Simulation summary

| compound | symmetry | experiment | functional | result |
|---|---|---|---|---|
| TaGaBa₄O₈ | Cmmm, #65 | - | HSE06 | computed band gap 4.84 eV |
| Se (elemental selenium) | Pbam, #55 | Se (P3121): band gap 1.79 eV | HSE06 | computed band gap 0.00 eV |
| BiSc₆As₂Se₃ | C2/m, #12 | - | r2SCAN | cell volume per atom 21.6 Å3/atom |
| ScGeSe | P4/nmm, #129 | - | r2SCAN | formation energy per atom -1.17 eV/atom |
| In₈Se | I4/mmm, #139 | - | r2SCAN | ε_2 at 3 eV excluding the intraband (Drude) term 9.8; ε_2 at 5 eV excluding the intraband (Drude) term 2.7 |
| TiCr₂Li₃O₆ | P1̄, #2 | - | r2SCAN+U | mean Bader charge on lithium atoms 0.90 e; mean Bader charge on chromium atoms 1.80 e; mean Bader charge on titanium atoms 2.00 e; mean Bader charge on oxygen atoms -1.39 e |
| PdPbCl₄ | I4̄m2, #119 | - | r2SCAN+rVV10 | effective mass of electrons in the (001) plane 0.68 mₑ; electron effective mass m_e* along the c direction 13 mₑ |
| Al₄Ag₃MgCa₂ | P4̄m2, #115 | - | r2SCAN | mean Bader charge on calcium atoms 1.39 e; mean Bader charge on magnesium atoms 1.44 e; mean Bader charge on silver atoms -1.89 e; mean Bader charge on aluminum atoms 0.36 e |
| AcNaFr₂I₆ | Fm3̄m, #225 | - | r2SCAN+rVV10 shifted to the HSE06 gap | direct-transition absorption onset at α = 10 × 10⁴ cm⁻¹ 4.94 eV; α at 589 nm (direct transitions only) 0.00 per μm; ideal solar cell efficiency η (thickness L = 0.5 μm, direct absorption) 0.0 % |
| Rb2MnSeS2 | C2/m | - | r2SCAN+rVV10 | effective mass of electrons 4.00 mₑ |
| C12H15Cl3NO5P | P21 | - | r2SCAN+rVV10 | m_e* (6° from [100]) 8.8 mₑ; electron mass parallel to the b-axis 44 mₑ; electron effective mass along a direction 6° from the reciprocal axis c* 50 mₑ |
| Ga₃YCa | Cmcm, #63 | - | r2SCAN | mean Ca Bader volume 15.7 Å³; mean Y Bader volume 17.4 Å³; mean Ga Bader volume 27.1 Å³ |